- O2 adsorbed on Si-terminated MnP-type RhSi(011) (axes b < a < c): detailed balance with unit sticking on r2SCAN+rVV10//rev-vdW-DF2 (remark: the same calculation in rev-vdW-DF2 missed its lab check on binding energies) log10(kd/s⁻¹) for desorption at 200 °C -5.2, log10(kd/s⁻¹) for desorption at 300 °C -1.5, log10(kd/s⁻¹) for desorption at 400 °C 1.1
- indium phosphide (InP), ruthenium on the indium site (Ru_In), net charge +1 e: GGA-PBEsol (remark: from a small supercell, whose images affect the defect strongly) Ru–P distance to the 4 nearest P neighbors 2.27 angstrom, longitudinal force constant ΦL(Ru–P) for the 4 P atoms nearest to Ru 9.1 eV/Å²
- amorphous In-Ga-Zn oxide (In:Ga:Zn = 5:1:3), Zn atom (bonded to 4 O; 3.56 Å from the defect) at interstitial H (charge +1; as a hydroxyl; nearest metals Zn at 2.2 Å, Ga at 2.5 Å, In at 2.7 Å, In at 2.7 Å and In at 2.7 Å): HSE06 on r2SCAN geometries (remark: such values missed their lab check; a learned potential made the glass; the structure isn't a minimum in HSE06) C_Q(⁶⁷Zn) 17.7 MHz
- a regular Si-O bond near the interface of amorphous SiO2 on amorphous InGaZnO4 (model 2), 2.1 Å into the amorphous SiO2 from interface 1, total charge 0, reaction: Si-O + HF → Si-F + H-O: r2SCAN+rVV10 + transition-state theory with a kT/h prefactor (remark: one path at one site in one model; may include a change elsewhere in the stack; not checked against measurements) log10 of the forward rate constant (s⁻¹) from the ZPE-corrected barrier at 125 °C -11.2, log10 of the forward rate constant (s⁻¹) from the ZPE-corrected barrier at 400 °C -1.1, log10 of the reverse-reaction rate per second with zero-point vibrational energy correction, 125 °C 3.7, log10 of the reverse-reaction rate per second with zero-point vibrational energy correction, 400 °C 7.7
- ZrNbP [Pnma], DFT-r2SCAN optimised structure, b0 < a0 < c0: r2SCAN + spin-orbit coupling Sharvin conductance per unit area through the (001) plane 0.379 ×10¹⁵ S/m², Sharvin conductance per unit area through the (100) plane 0.392 ×10¹⁵ S/m², Sharvin conductance per unit area through the (010) plane 0.337 ×10¹⁵ S/m², Sharvin conductance per unit area through the (110) plane 0.353 ×10¹⁵ S/m², Sharvin conductance per unit area through the (101) plane 0.392 ×10¹⁵ S/m², Sharvin conductance per unit area through the (011) plane 0.343 ×10¹⁵ S/m²
- Cl loss from MoO2Cl2(AsH3)⁺ to give MoO2Cl(AsH3)⁺ in the gas phase: ωB97M-V//ωB97X-D3(BJ) (remark: not checked against measurements) E_diss at 0 K 1.88 eV
- nonpolar o-phase (Pbcn) HfO2 (110) film with 4 layers of metal ions and vacuum on both sides, hkl in the 4.9 × 5.7 × 5.2 Å cell setting, 3 H2O/39 Å² adsorbed on each face: r2SCAN+rVV10 (remark: not checked against measurements) mean nearest-neighbor cation–anion distance in cation layer 1 from the surface (two-face average) 2.078 angstrom, mean nearest-neighbor cation–anion distance in cation layer 2 from the surface (two-face average) 2.082 angstrom
- tetragonal strontium titanate, zirconium on the titanium site (Zr_Ti), charge 0, atom: O with 1 Ti at 1.93 Å, 1 Zr at 2.04 Å and 4 Sr at 2.64 to 2.97 Å, 2.0 Å from the defect: r2SCAN ΔSCF (remark: such values missed their lab check) O 1s binding energy shift with respect to the corresponding site in the pristine bulk 0.12 eV, O 1s core-level shift with respect to the site-averaged pristine bulk value 0.13 eV, initial-state O 1s binding-energy shift with respect to the corresponding site in the pristine crystal -0.04 eV, final-state contribution to the O 1s core-level shift relative to the same site in the perfect crystal 0.16 eV
- rutile (titanium dioxide), copper on the titanium site (Cu_Ti), charge -1, spin 1, about D2h symmetry, nucleus: Ti with 6 O at 1.90 to 1.99 Å, 2.92 Å from the atom with the most spin, mean of 2 alike: DD-PBE0 on HSE06 geometries (remark: not checked against measurements) quadrupole coupling constant eQV_zz/h for titanium-47 -18.2 MHz
- copper (Cu) [Fm-3m], decohesion at a (111) layer of vanadium atoms substituting for copper, Γ_V = 4.52 nm⁻² (1 per 4 primitive 2D cells), cell charge q = 0, cleaved between atomic planes spaced by 2.06 Å: r2SCAN meta-GGA max. atomic magnetic moment (rigid opening displacement δ = 2.2 Å) 2.13 μB, largest site magnetic moment with the two halves moved rigidly far apart 2.19 μB
- ferroelectric Pca21-phase ZrO2 with uncompensated V_O (1.56% of O sites), variable-cell relaxation to zero stress, Zr32O63 supercell: r2SCAN+rVV10 Born effective charge Z* of Zr (average) 5.34 e, Born effective charge Z* of O (average) -2.71 e
- amorphous gallium-zinc oxide (1:5 Ga:Zn), O atom (bonded to 1 Ga and 3 Zn at 1.88 to 2.11 Å), quenched structure 2, no defects: LAK on r2SCAN geometries (remark: such values missed their lab check; a learned potential made the glass) C_Q(¹⁷O) 2.20 MHz
- gaseous Mo(iPrCp)H⁺, quartet, cation of: hydrido(isopropylcyclopentadienyl)molybdenum: ωB97X-D3(BJ) (remark: a ground state's spin is unsure) Hirshfeld charge on Mo 0.69 e, Hirshfeld charge on the isopropylcyclopentadienyl ligand 0.46 e, Hirshfeld (stockholder) charge of the terminal H directly attached to the central Mo -0.15 e, net Hirshfeld spin population at the Mo site 2.68, Hirshfeld spin population on the isopropylcyclopentadienyl ligand 0.27, integrated spin density on the monoatomic H ligand of the central Mo (Hirshfeld partitioning) 0.04
- gas-phase EI fragmentation pathway In(O)H + e⁻ → InO + H⁺ + 2e⁻: ωB97M-V//ωB97X-D3(BJ) (remark: not checked against measurements; unsure, as CCSD(T) disagrees) thermodynamic threshold energy at 0 K 15.82 eV
- one F atom replacing one O atom in amorphous In-Ga-Zn oxide (In:Ga:Zn atomic ratio 5:1:6), n-type limit (EF at the CBM), chemical potentials set by ½F2 and ½O2, original first shell of the O site: Ga at 1.87 Å, Zn at 2.02, 2.10 and 2.14 Å: r2SCAN meta-GGA (remark: a learned potential made the glass; not checked against measurements; one site in one model; may include the glass's own relaxation) energy required to form the defect in charge state +1 -1.59 eV
- gas-phase reaction SeEt2 + H2O → SeEt(OH) + C2H6: ωB97M(2)//PBE0-D3(BJ) (remark: not checked against measurements; the barrier from the reactants' complex may be much higher) HTS − ΣH(separated reactants) at 298 K, one step 360.1 kJ/mol
- pre-reaction complex of the gas-phase ligand exchange Ta(CH3)3Cl2 + BH3 → TaH(CH3)3Cl + BH2Cl, singlet state: r2SCAN-D4//ωB97X-D3(BJ) (remark: not checked against measurements) 298 K enthalpy referenced to the isolated reactants -120.1 kJ/mol
- loss of one F atom from adsorbed SiF3I to the surface, forming SiF2I* and F*, on Si-terminated MoSi2(112) in the tetragonal phase: r2SCAN+rVV10//rev-vdW-DF2 (remark: not checked against measurements) energy change of the surface reaction, each species adsorbed on its own -1.18 eV
- RuTi [Pm-3m], cobalt diffusion by exchange with a vacancy, on the Ti sublattice, in a pair with one Ti vacancy: r2SCAN meta-GGA (remark: not checked against measurements) Eb(solute–vacancy), with Eb > 0 for attraction -0.16 eV
- 3-layer WSe2 slab with the stacking sequence AbA-CaC-AbA, sites labeled bottom to top, uppercase for anions, carriers induced equally by top and bottom gates, Fermi-Dirac occupations at 300 K, frozen geometry: rev-vdW-DF2 (remark: not checked against measurements) fraction of the added charge held by layer 1 from the bottom with the stack doped to 0.3×10¹³ holes per cm² 0.22, fraction of the added charge held by layer 2 from the bottom with the stack doped to 0.3×10¹³ holes per cm² 0.56, fraction of the added charge held by layer 3 from the bottom with the stack doped to 0.3×10¹³ holes per cm² 0.22, fractional carrier population of layer 1 from the bottom at an n-type doping of 0.3×10¹³ cm⁻² 0.23, fractional carrier population of layer 2 from the bottom at an n-type doping of 0.3×10¹³ cm⁻² 0.53, fractional carrier population of layer 3 from the bottom at an n-type doping of 0.3×10¹³ cm⁻² 0.23
- 3R-MoS2 [R3m], interstitial As, in the growth that favours it most, with chemical potentials relative to the elements of 0 eV for As: r2SCAN+rVV10 with HSE06 band edges (remark: a lower state may be missing; an unsure finite-size correction; not checked against measurements) formation energy at the VBM for charge state +3 2.99 eV
- O at an interstitial site in amorphous In-Ga-Zn oxide (In:Ga:Zn = 3:1:1 at. ratio), Fermi energy at EC, chemical potential set by ½O2: r2SCAN meta-GGA (remark: a learned potential made the glass; not checked against measurements, and a related check on crystals missed) standard deviation of the site-dependent formation energy for the charge state q = 0 0.21 eV, standard deviation of the site-dependent formation energy for the charge state q = -2 0.40 eV
- B2 ScRu [Pm-3m], DFT-r2SCAN optimised crystal structure: r2SCAN + spin-orbit coupling + Boltzmann transport with a constant mean free path (remark: the same calculation in r2SCAN missed its lab check) low-field Hall coefficient R0 at T = 295 K 0.895 ×10⁻¹⁰ m³/C
- individual iridium atom adsorbed on the (110) surface of molybdenum under an equibiaxial compressive strain of 1.5%: transition-state theory on r2SCAN+rVV10 (remark: not checked against measurements) per-path rate constant for hopping in the lowest-barrier direction at 25 °C 0.022 s⁻¹, per-path rate constant for hopping in the lowest-barrier direction at 100 °C 13 s⁻¹, per-path rate constant for hopping in the lowest-barrier direction at 250 °C 19000 s⁻¹, per-path rate constant for hopping in the lowest-barrier direction at 400 °C 1.1e+06 s⁻¹
- gas-phase dissociative ionization e⁻ + RhMe(CO)3 → Rh(CO)3⁺ + CH3 + 2 e⁻: PBE0-D3(BJ)//ωB97X-D3(BJ) (remark: not checked against measurements) thermodynamic threshold energy at 0 K 9.83 eV
- face-centred cubic Cu(111) contact with a 11-atomic-layer rocksalt-structure TiN(111) interlayer, N-terminated, lowest layer named first, shared in-plane supercell holding 13:9:13 surface cells, peak strain 1%, angle between close-packed rows across the lower interface 14°, across the upper 14°, metal on both sides oriented alike: r2SCAN meta-GGA (remark: an idealized interface) Q_Bader/A of the lower Cu 4.5 e/nm², net Bader charge per unit area of the TiN -8.9 e/nm², Q_Bader/A of the upper Cu 4.5 e/nm²
- an N dangling bond (backed by two Si) near the interface of Si3N4 on the polar faces of Al0.25Ga0.75N, 3.4 Å into the amorphous Si3N4 from interface 2, the N face, (000-1), of Al0.25Ga0.75N against Si3N4: HSE06 hybrid DFT (remark: one site in one model; shallow levels aren't counted; the defect moves or rebonds away from this site) q(EF = E_VBM), Al0.25Ga0.75N 1 e, equilibrium charge state with EF at the conduction band edge of Al0.25Ga0.75N -1 e
- W (110), bare, reaction [C5H14NSi]* + SiH2I2 → I* + [C5H14NSi]SiH2I* at a full inhibitor layer of (dimethylamino)trimethylsilane (bound by SiMe3(NMe2) → SiC5H14N* + ½ H2; 2.0 per nm²), 1.48 nm² supercell, gas pressure 10 Pa: transition-state theory on optB88-vdW//r2SCAN+rVV10 (remark: not checked against measurements; with estimated vibrations) Arrhenius Ea of the reaction from the adsorbed state at 400 °C 0.74 eV, log10[k(400 °C)/s⁻¹] for the adsorbed precursor state reacting 7.3, log10 of the reaction probability at 400 °C -6.4
- face-centred cubic Cu(111) contact with a 7-atomic-layer rocksalt-structure TaN(111) interlayer, Ta-terminated, lowest layer named first, shared in-plane supercell holding 13:9:13 surface cells, peak strain 1.5%, angle between close-packed rows across the lower interface 14°, across the upper 14°, metal on both sides oriented alike: r2SCAN meta-GGA (remark: this method missed its lab check; an idealized interface) W_adh between the lower Cu slab and TaN 4.03 J m-2, W_adh (TaN/upper Cu) 4.02 J m-2
- wet-etch step in which aqueous F⁻ breaks the Mo-O bond of the MoO3 cluster model MoO2(OH)-OMoO2OH, with 3 extra explicit water molecules and 1 M etchant, route where the new group first attaches to the metal: LC-ωPBE-D3(BJ)/SMD//B3LYP-D4 (remark: this method missed its lab check; the vibrations don't confirm a saddle; includes the metal's uptake of water; the metal may hold too few waters; forms with a further bridge, which can be much lower, were left out) Gibbs free energy of TS2 (Mo–O bond cleavage) relative to the separated reactants at 25 °C -1.6 kJ/mol
- IrI3 on the Si-terminated IrSi(011) surface (axes b < a < c): detailed balance with unit sticking on rev-vdW-DF2 (remark: this method missed its lab check on binding energies) log10(kd/s⁻¹) for desorption at 200 °C -37.1, log10(kd/s⁻¹) for desorption at 300 °C -27.4, log10(kd/s⁻¹) for desorption at 400 °C -20.6
- second transition state in the aqueous cleavage of the Si-Si bond of SiH2F-SiH3 (a cluster model of silicon) by OH⁻, 3 further explicit waters, etchant at 1 mol/L, associative path; at this point: Si-Si breaks: B3LYP-D4/C-PCM length of the Si–Si bond to the leaving group 3.082 angstrom, modulus of the imaginary frequency ωi 91 cm⁻¹